Simulation summary

With harmonic transition-state theory on optB88-vdW//rev-vdW-DF2, we obtain for the reaction Al(CH3)2* + RuCl2(CO)3* → Al(CH3)2Cl* + RuCl(CO)3* on Al/Ru-terminated RuAl(110) (remark: the same calculation in rev-vdW-DF2 missed its lab check on barriers; the saddle is only one stage's, and another may be higher; the barrier may be too low, as DFT didn't follow the whole path; the barrier may be far too high, as the path may not begin at the reactant's lowest pose; DFT didn't follow the whole path) a base-10 logarithm of the per-site forward rate constant in s⁻¹ at 200 °C and unit coverages of -12.3, a base-10 logarithm of the per-site forward rate constant in s⁻¹ at 300 °C and unit coverages of -8.2, a base-10 logarithm of the per-site forward rate constant in s⁻¹ at 400 °C and unit coverages of -5.3 and a log10(k<sub>rev</sub>/s⁻¹) at 300 °C, per site at unit coverages of -13.0.
With harmonic transition-state theory on rev-vdW-DF2, we obtain for the reaction Ni(acac)2* + H* → Ni(acac)* + Hacac* on Al-terminated NiAl(100) (Hacac: acetylacetone (enol), acac: acetylacetonate) (remark: this method missed its lab check on barriers; the path may rise further; an H atom lies under the surface at this top, so a lower path may exist; the barrier may be far too high, as the path may not begin at the reactant's lowest pose; only an estimate, as no saddle converged) a base-10 logarithm of the per-site forward rate constant in s⁻¹ at 200 °C and unit coverages of -14.9, a base-10 logarithm of the per-site forward rate constant in s⁻¹ at 300 °C and unit coverages of -9.9, a base-10 logarithm of the per-site forward rate constant in s⁻¹ at 400 °C and unit coverages of -6.5 and a log10(k<sub>rev</sub>/s⁻¹) at 300 °C, per site at unit coverages of -8.6.
Calculations on the reaction ZrCpCl3* → Zr(cyclo[CCHCHCHCH])Cl3* + H* on Si-terminated ZrSi2(021) (axes c < a < b) with harmonic transition-state theory on optB88-vdW//rev-vdW-DF2 (remark: the same calculation in rev-vdW-DF2 missed its lab check on barriers; the barrier may be too low, as DFT didn't follow the whole path) yield a log10 k<sub>f</sub>(200 °C) in s⁻¹ of 0.9, a log10 k<sub>f</sub>(300 °C) in s⁻¹ of 3.0, a log10 k<sub>f</sub>(400 °C) in s⁻¹ of 4.4, a log10(k<sub>rev</sub>/s⁻¹) at 300 °C, per site at unit coverages of -0.2 and a log₁₀ of the surface reaction probability per collision from the gas phase at 300 °C of -1.9.
With harmonic transition-state theory on RPBE//rev-vdW-DF2, we obtain for the reaction Ir(EtCp)(CO)2* → Ir(cyclo[C(CHCH3)CHCHCHCH])(CO)2* + H* on Ir(111) precovered with 5.6 NH per nm² (1.61 nm² cell) (remark: the layer rearranges into a higher form than its reference, and a lower one may exist; an adsorbate's ring lies on the surface, and has nearly left its metal; the layer has a lower arrangement that the search missed; the search may have missed a lower arrangement of the layer; may be too fast, as any rise to the separated fragments isn't counted) a log10 k<sub>f</sub>(200 °C) in s⁻¹ of 5.0, a log10 k<sub>f</sub>(300 °C) in s⁻¹ of 6.4 and a log10 k<sub>f</sub>(400 °C) in s⁻¹ of 7.4.
With harmonic transition-state theory on optB88-vdW//rev-vdW-DF2, we obtain for the elementary step *SiFI3 → *SiFI2 + *I on the Si/Ti-terminated (131) facet of TiSi2 (C54 structure, a < b < c) (remark: the same calculation in rev-vdW-DF2 missed its lab check on barriers; an adsorbate has partly split; close to its periodic image, so may depend on the cell's size; it probably has a faster way to split; no saddle, as the path falls straight to the products) a log10 k<sub>f</sub>(200 °C) in s⁻¹ of 13.0, a log10 k<sub>f</sub>(300 °C) in s⁻¹ of 13.1 and a log10 k<sub>f</sub>(400 °C) in s⁻¹ of 13.1.
Calculations on HCHO* → HCO* + H*, Ru(0001), 3.1 Me-amd nm⁻² precoverage (1.59 nm² cell, Me-amd: N,N'-dimethylacetamidinate) with harmonic transition-state theory on r2SCAN+rVV10//rev-vdW-DF2 (remark: the same calculation in rev-vdW-DF2 missed its lab check on clean surfaces' barriers) yield a log10 k<sub>f</sub>(200 °C) in s⁻¹ of 12.6, a log10 k<sub>f</sub>(300 °C) in s⁻¹ of 12.7 and a log10 k<sub>f</sub>(400 °C) in s⁻¹ of 12.8.
With harmonic transition-state theory on r2SCAN+rVV10//rev-vdW-DF2, we obtain for dissociation of adsorbed (CH3)2NNH2 into adsorbed N(CH3)2 and NH2 on Mo(110) with 1.7 ethylbenzene (PhEt) molecules per nm² already adsorbed (1.75 nm² cell, PhEt: ethylbenzene) (remark: the same calculation in rev-vdW-DF2 missed its lab check on clean surfaces' barriers; the search may have missed a lower arrangement of the layer; may be too fast, as any rise to the separated fragments isn't counted) a log10 k<sub>f</sub>(200 °C) in s⁻¹ of 8.7, a log10 k<sub>f</sub>(300 °C) in s⁻¹ of 9.6 and a log10 k<sub>f</sub>(400 °C) in s⁻¹ of 10.2.
Calculations on the reaction SiH<sub>4</sub>* + Br* → SiH<sub>3</sub>* + HBr* on Si-terminated NbSi<sub>2</sub>(10-12) precovered with 6.5 Br per nm² (1.53 nm² cell) with harmonic transition-state theory on r2SCAN+rVV10//rev-vdW-DF2 (remark: the same calculation in rev-vdW-DF2 missed its lab check on clean surfaces' barriers; the surface itself rearranges; the barrier may be too high, as the path starts above the reactants' lowest state; the layer rearranges into a higher form than its reference, and a lower one may exist) yield a base-10 logarithm of the per-site forward rate constant in s⁻¹ at 200 °C and unit coverages of -10.2, a base-10 logarithm of the per-site forward rate constant in s⁻¹ at 300 °C and unit coverages of -6.4, a base-10 logarithm of the per-site forward rate constant in s⁻¹ at 400 °C and unit coverages of -3.7 and a log10(k<sub>rev</sub>/s⁻¹) at 300 °C, per site at unit coverages of -1.5.
Calculations on the reaction Co(iPr-amd)2* → Co(CH3CH(CH3)NC(CH3)NC(CH3)CH3)(iPr-amd)* + H* on Co/Si-terminated CoSi(100) precovered with 3.8 I per nm² (1.56 nm² cell, iPr-amd: N,N'-diisopropylacetamidinate) with harmonic transition-state theory on optB88-vdW//rev-vdW-DF2 (remark: the same calculation in rev-vdW-DF2 missed its lab check on clean surfaces' barriers; the program warned about an electronic state; the search may have missed a lower arrangement of the layer; may be too fast, as any rise to the separated fragments isn't counted) yield a log10 k<sub>f</sub>(200 °C) in s⁻¹ of 4.7, a log10 k<sub>f</sub>(300 °C) in s⁻¹ of 6.0 and a log10 k<sub>f</sub>(400 °C) in s⁻¹ of 6.9.
With harmonic transition-state theory on optB88-vdW//rev-vdW-DF2, we obtain for CCCHCHCHCC* → CCHCHCHCC* + C* on Rh(100) (remark: the same calculation in rev-vdW-DF2 missed its lab check on barriers; the barrier may be far too high, as the path may not begin at the reactant's lowest pose) a log10 k<sub>f</sub>(200 °C) in s⁻¹ of -1.0, a log10 k<sub>f</sub>(300 °C) in s⁻¹ of 1.6, a log10 k<sub>f</sub>(400 °C) in s⁻¹ of 3.5 and a log10(k<sub>rev</sub>/s⁻¹) at 300 °C, per site at unit coverages of -3.7.
Calculations on the surface reaction Si<sub>2</sub>H<sub>6</sub>(a) → 2 SiH<sub>3</sub>(a) on Si-terminated NiSi<sub>2</sub> (111) precovered with 15.6 Ni per square nanometre (1.15 nm² cell) with harmonic transition-state theory on rev-vdW-DF2 (remark: this method missed its lab check on clean surfaces' barriers; the surface itself rearranges; an adsorbate has partly split) yield a log10 k<sub>f</sub>(200 °C) in s⁻¹ of 9.6, a log10 k<sub>f</sub>(300 °C) in s⁻¹ of 10.3 and a log10 k<sub>f</sub>(400 °C) in s⁻¹ of 10.8.
Calculations on the reaction SiCl* → Cl* + Si* on Ru/Si-terminated CsCl-type RuSi(110) precovered with 14.4 Si per nm² (0.97 nm² cell) with harmonic transition-state theory on optB88-vdW//rev-vdW-DF2 (remark: the same calculation in rev-vdW-DF2 missed its lab check on clean surfaces' barriers; the surface itself rearranges; an adsorbed state may be short-lived; the barrier may be too high, as the path starts above the reactants' lowest state; the saddle has no imaginary mode on a rigid slab) yield a log10 k<sub>f</sub>(200 °C) in s⁻¹ of 0.1, a log10 k<sub>f</sub>(300 °C) in s⁻¹ of 2.4, a log10 k<sub>f</sub>(400 °C) in s⁻¹ of 4.0 and a log10(k<sub>rev</sub>/s⁻¹) at 300 °C, per site at unit coverages of 1.8.
Calculations on WO<sub>2</sub>Cl<sub>2</sub>(a) → WOCl<sub>2</sub>(a) + O(a) on Si-terminated t-WSi<sub>2</sub>(112) predosed to a coverage of 8.0 Cl atoms/nm² (1.24 nm² cell) with harmonic transition-state theory on optB88-vdW//rev-vdW-DF2 (remark: the same calculation in rev-vdW-DF2 missed its lab check on clean surfaces' barriers; the surface itself rearranges; the layer rearranges into a higher form than its reference, and a lower one may exist; an adsorbed state may be short-lived; the layer has a lower arrangement that the search missed; may include a further rebuilding of the surface; may be too fast, as any rise to the separated fragments isn't counted) yield a log10 k<sub>f</sub>(200 °C) in s⁻¹ of 5.0, a log10 k<sub>f</sub>(300 °C) in s⁻¹ of 6.4 and a log10 k<sub>f</sub>(400 °C) in s⁻¹ of 7.4.
Calculations on the reaction cyclo[CH2CH2CH2CH2CH2CH2CH2CH]* → cyclo[CH2CH2CH2CH2CH2CH2CHCH]* + H* on Al/Cu-terminated θ-CuAl2(101) with harmonic transition-state theory on RPBE//rev-vdW-DF2 yield a log10 k<sub>f</sub>(200 °C) in s⁻¹ of 3.1, a log10 k<sub>f</sub>(300 °C) in s⁻¹ of 4.8, a log10 k<sub>f</sub>(400 °C) in s⁻¹ of 6.1 and a log10(k<sub>rev</sub>/s⁻¹) at 300 °C, per site at unit coverages of 5.7.
Calculations on CH<sub>3</sub>OH* dissociation to CH<sub>2</sub>OH* + H* on the Ti<sub>5</sub>Si<sub>3</sub>(0001) surface exposing both Si and Ti with harmonic transition-state theory on r2SCAN+rVV10//rev-vdW-DF2 (remark: the same calculation in rev-vdW-DF2 missed its lab check on barriers; run without spin, with rev-vdW-DF2's change with spin added; the program warned about an electronic state) yield a log10 k<sub>f</sub>(200 °C) in s⁻¹ of 6.2, a log10 k<sub>f</sub>(300 °C) in s⁻¹ of 7.2, a log10 k<sub>f</sub>(400 °C) in s⁻¹ of 7.9, a log10(k<sub>rev</sub>/s⁻¹) at 300 °C, per site at unit coverages of -8.9 and a log₁₀ of the surface reaction probability per collision from the gas phase at 300 °C of 0.0.
With harmonic transition-state theory on optB88-vdW//rev-vdW-DF2, we obtain for the reaction Ni(acac)2* → Ni(acac)* + acac* on Ni/Si-terminated NiSi(111) precovered with 5.2 Cl per nm² (1.54 nm² cell, acac: acetylacetonate) (remark: the same calculation in rev-vdW-DF2 missed its lab check on clean surfaces' barriers; the layer rearranges into a higher form than its reference, and a lower one may exist; the search may have missed a lower arrangement of the layer; a lower path may have been missed; the saddle is mainly another motion than the bond's breaking; may be too fast, as any rise to the separated fragments isn't counted; DFT didn't follow the whole path) a log10 k<sub>f</sub>(200 °C) in s⁻¹ of 10.1, a log10 k<sub>f</sub>(300 °C) in s⁻¹ of 10.7 and a log10 k<sub>f</sub>(400 °C) in s⁻¹ of 11.1.
Calculations on the reaction TaH3(NH3)Cp2* → TaH3Cp2* + NH3* on N-terminated ε-TaN(10-11) with harmonic transition-state theory on RPBE//rev-vdW-DF2 (remark: an adsorbate's ring lies on the surface, and has nearly left its metal) yield a log10 k<sub>f</sub>(200 °C) in s⁻¹ of 7.1, a log10 k<sub>f</sub>(300 °C) in s⁻¹ of 8.2, a log10 k<sub>f</sub>(400 °C) in s⁻¹ of 8.9 and a log10(k<sub>rev</sub>/s⁻¹) at 300 °C, per site at unit coverages of -8.5.
Calculations on the surface reaction NiCl<sub>2</sub>* → NiCl* + Cl* on nickel-terminated δ-Ni<sub>2</sub>Si(100) (axes b < a < c) precovered with 9.6 oxygen atoms/nm² (1.05 nm² cell) with harmonic transition-state theory on rev-vdW-DF2 (remark: this method missed its lab check on clean surfaces' barriers; the surface itself rearranges; an adsorbed state may be short-lived; it may split as it lands; the layer has a lower arrangement that the search missed; the barrier may be too high, as the path starts above the reactants' lowest state; the layer rearranges into a higher form than its reference, and a lower one may exist; may include a further rebuilding of the surface; the saddle is mainly another motion than the bond's breaking) yield a log10 k<sub>f</sub>(200 °C) in s⁻¹ of 7.4, a log10 k<sub>f</sub>(300 °C) in s⁻¹ of 8.2 and a log10 k<sub>f</sub>(400 °C) in s⁻¹ of 8.8.
Calculations on the reaction Pt(CH3)3(Cp)* → Pt(cyclo[CCHCHCHCH])(CH3)3* + H* on Si-terminated PtSi(011) (axes b < a < c) precovered with 15.8 Si per nm² (1.58 nm² cell) with harmonic transition-state theory on rev-vdW-DF2 (remark: this method missed its lab check on clean surfaces' barriers; the search may have missed a lower arrangement of the layer; the barrier may be far too high, as the top wasn't joined to the reactant; no saddle, as the path falls straight to the products; may be too fast, as any rise to the separated fragments isn't counted) yield a log10 k<sub>f</sub>(200 °C) in s⁻¹ of 6.5, a log10 k<sub>f</sub>(300 °C) in s⁻¹ of 7.5, a log10 k<sub>f</sub>(400 °C) in s⁻¹ of 8.3 and a log₁₀ of the surface reaction probability per collision from the gas phase at 300 °C of -5.3.
With harmonic transition-state theory on optB88-vdW//rev-vdW-DF2, we obtain for the reaction Hf(N(CH3)2)Cp(NH)* → Hf(N(CH3)2)CpN* + H* on Hf/N-terminated HfN(100) (remark: the same calculation in rev-vdW-DF2 missed its lab check on barriers; the barrier may be too low, as DFT didn't follow the whole path) a log10 k<sub>f</sub>(200 °C) in s⁻¹ of -2.7, a log10 k<sub>f</sub>(300 °C) in s⁻¹ of 0.1, a log10 k<sub>f</sub>(400 °C) in s⁻¹ of 2.0 and a log10(k<sub>rev</sub>/s⁻¹) at 300 °C, per site at unit coverages of 1.2.
Calculations on Co(CO)<sub>3</sub>(ads) → Co(CO)<sub>2</sub>(ads) + CO(ads) on CoSi<sub>2</sub>(111) with Si termination with harmonic transition-state theory on optB88-vdW//rev-vdW-DF2 (remark: the same calculation in rev-vdW-DF2 missed its lab check on barriers; the barrier may be far too high, as the top wasn't joined to the reactant; no saddle, as the path falls straight to the products) yield a log10 k<sub>f</sub>(200 °C) in s⁻¹ of 6.1, a log10 k<sub>f</sub>(300 °C) in s⁻¹ of 7.2, a log10 k<sub>f</sub>(400 °C) in s⁻¹ of 8.0 and a log10(k<sub>rev</sub>/s⁻¹) at 300 °C, per site at unit coverages of 0.4.
Calculations on the reaction Al(N(CH3)2)* + H* → Al* + HN(CH3)2* on Al/Cu-terminated η2-CuAl(001) (axes b < c < a) with harmonic transition-state theory on rev-vdW-DF2 (remark: this method missed its lab check on barriers; the saddle is only one stage's, and another may be higher; a lower path, on which other bonds change too, may exist; DFT didn't follow the whole path) yield a base-10 logarithm of the per-site forward rate constant in s⁻¹ at 200 °C and unit coverages of -2.6, a base-10 logarithm of the per-site forward rate constant in s⁻¹ at 300 °C and unit coverages of 0.3, a base-10 logarithm of the per-site forward rate constant in s⁻¹ at 400 °C and unit coverages of 2.4 and a log10(k<sub>rev</sub>/s⁻¹) at 300 °C, per site at unit coverages of 3.1.
With harmonic transition-state theory on rev-vdW-DF2, we obtain for the reaction Si2H6* + F* → SiH3SiH2* + HF* on Mo/Si-terminated tetragonal MoSi2(110) (remark: this method missed its lab check on barriers; an adsorbate has partly split) a base-10 logarithm of the per-site forward rate constant in s⁻¹ at 200 °C and unit coverages of 3.0, a base-10 logarithm of the per-site forward rate constant in s⁻¹ at 300 °C and unit coverages of 4.7, a base-10 logarithm of the per-site forward rate constant in s⁻¹ at 400 °C and unit coverages of 5.9 and a log10(k<sub>rev</sub>/s⁻¹) at 300 °C, per site at unit coverages of 9.9.
Calculations on the reaction TiCpCl3* → TiCpCl2* + Cl* on Al-terminated Al3Ti(110) precovered with 17.1 H per nm² (1.4 nm² cell) with harmonic transition-state theory on rev-vdW-DF2 (remark: this method missed its lab check on clean surfaces' barriers; the layer rearranges into a higher form than its reference, and a lower one may exist; the search may have missed a lower arrangement of the layer; may be too fast, as any rise to the separated fragments isn't counted) yield a log10 k<sub>f</sub>(200 °C) in s⁻¹ of 10.4, a log10 k<sub>f</sub>(300 °C) in s⁻¹ of 10.8 and a log10 k<sub>f</sub>(400 °C) in s⁻¹ of 11.1.